Computed values

Crystal & Symmetry & Case & Functional & Remark & Result \\
\hline
pretulite (ScPO$_{4}$) & - & -1% equibiaxial strain in (001) & PBE & without LO-TO splitting & ω$_{max}$(Γ) 1035 cm-1 \\
Hf5SnN6 & C2/m & - & PBEsol & - & minimum first-shell distance around Hf 2.200 Å; first-shell Hf bond distance (max.) 2.312 Å \\
InAuO & P4222 & - & MACE-MPA-0 (machine-learned potential) & without LO-TO splitting & ω$_{max}$(Γ) 518 cm-1 \\
Li$_{3}$AsO$_{4}$ & #31 & (001)-plane biaxial strain: +1.5%, cell clamped out of plane & r²SCAN+D4 & - & m$_{h}$* (harmonic average over directions) 3.008 m0 \\
GeBiInTe$_{4}$ & - & nanosheet & GLLB-SC & doubtful & m$_{h}$* (harmonic average over directions) 0.366 m0 \\
NaCrO2 & C2/m & - & HSE06 & - & maximum local spin moment 2.875 μ_B \\
ordered In$_{0.25}$Ga$_{0.5}$Al$_{0.25}$P & #6 & - & PBE & - & minimum first-shell distance around Al 2.361 Å; first-shell Al bond distance (max.) 2.431 Å \\
ScTaO$_{4}$ & #115 & - & LAK & - & formation energy per atom -3.41 eV/atom \\
MgPb & #51 & +3% equibiaxial strain in (001) & r2SCAN & doubtful & Fermi velocity averaged over the Fermi surface 11.25 10⁵ m/s; E(ε) − E(0) 7.827 meV per atom \\
ZrS$_{2}$ & #14 & -0.75% axial strain in the [001] direction & PBEsol & - & electron band mass 0.56 m0 \\
ordered YAlGe$_{0.5}$Si$_{0.5}$ & #38 & at p = 16 GPa & PBEsol & - & unit cell dimension a 5.447 Å; b 3.846 Å; cell parameter along the c axis 9.784 Å; D$_{calc}$ 5.387 g/cm^3; mean nearest-neighbour distance 2.622 Å; minimum first-shell distance around Ge 2.579 Å \\
Sc$_{2}$BN$_{3}$ & #186 & - & PET-OMat-S (machine-learned potential) & without LO-TO splitting & ω$_{max}$(Γ) 1216 cm-1 \\
Ta$_{2}$CrN$_{3}$ & #189 & at p = 3 GPa & LAK & - & electronic DOS in a window of about ±0.2 eV centered on the Fermi energy 0.229 states/eV per atom; near-E$_{F}$ spin polarization 54.87 %; maximum local spin moment 2.184 μ_B \\
Cd$_{6}$S$_{3}$SeTe$_{2}$ & #156 & - & Stillinger-Weber (force field) & - & C$_{44}$ 27.67 GPa \\
NiCoSi & Pnma & - & LAK & doubtful: it includes the strain energy of another functional's geometry & formation energy per atom -0.22 eV/atom \\
alpha-Cd$_{3}$TeO$_{6}$ & - & +2% equibiaxial strain in (001) & PET-MAD-S 1.6 (machine-learned potential) & - & E(ε) − E(0) 6.533 meV per atom; average in-plane stress (tensile positive) 4.076 GPa \\